Calculated properties

[r²SCAN+rVV10] rhombohedral ScHfIrPtSb2 (space group R3m): volume per atom = 20.9 Å³ per atom
[r2SCAN meta-GGA] tetragonal Sr2LaMgIr (space group P4/mmm) (remark: the magnetic order is undecided): net spin moment = 0.09 μB per atom
[strained cells' stresses (r²SCAN)] trigonal YAgSe2 (space group P3m1), temperature: 900, bands: hse06, carriers: holes, doping: 19: longitudinal modulus used as AMSET input = 76 GPa
[r2SCAN meta-GGA] tetragonal LiVN2 (space group I-42d), (100) face: ionisation energy = 3.90 eV
[r2SCAN meta-GGA] hexagonal Sc3Os3Ge2B (space group P-62m): calculated band gap = 0.00 eV
[r2SCAN meta-GGA] tetragonal TaV5Si2 (space group P-4m2): ΔE_f = -0.44 eV atom⁻¹
[r2SCAN meta-GGA] rhombohedral Tl2MgNiAl14F48 (space group R3m), temperature: 300: 4ph scattering rate Γ_4ph normalised by the total rate for heat-carrying modes at 300 K (BTE with r2SCAN force constants) = 9.2 %, MFP below which phonons contribute 50% of κ_lat at 300 K (r²SCAN, BTE) = 7.1 nm
[r2SCAN meta-GGA] Hf2B2N (space group P63/mmc): net spin moment = 0.00 μB per atom